Calculated properties

With r2SCAN+rVV10, we obtain for Nb_2 cluster on the clean AlN(10-10) surface (most favorable lying-down configuration) a min. d(Nb–Nb), intracluster of 2.35 Å, a shortest distance to a surface N atom of 2.27 Å, a Bader charge transfer from the cluster to the support (positive when the cluster loses electrons) of 0.12 e, a Hirshfeld-partitioned net spin moment on the supported cluster of 1.8 μB and a cluster–support adhesion energy, E_adh (gas-phase cluster fixed in the adsorbed geometry as reference, positive for binding) of 5.70 eV.
With DFT-PBEsol, we obtain for Nb 2-atom cluster on the bare (001) face of tetragonal W2N (β-Mo2N-type) (most favorable lying-down configuration) (remark: the surface is metastable, as it has a lower form) a min. d(Nb–Nb), intracluster of 2.64 Å, a shortest distance to a surface N atom of 2.03 Å, a Bader charge transfer from the cluster to the support (positive when the cluster loses electrons) of 0.77 e, a Hirshfeld-partitioned net spin moment on the supported cluster of 0.0 μB and a cluster–support adhesion energy, E_adh (gas-phase cluster fixed in the adsorbed geometry as reference, positive for binding) of 10.33 eV.
With DFT-PBEsol, we obtain for Nb6 cluster on Ti(0001) (most stable three-dimensional or standing geometry) (remark: the program warned about an electronic state; the slab's magnetism may be an artefact) a min. d(Nb–Nb), intracluster of 2.58 Å, a shortest distance to a surface Ti atom of 2.46 Å, a Hirshfeld-partitioned net spin moment on the supported cluster of 0.0 μB and a cluster–support adhesion energy, E_adh (gas-phase cluster fixed in the adsorbed geometry as reference, positive for binding) of 19.39 eV.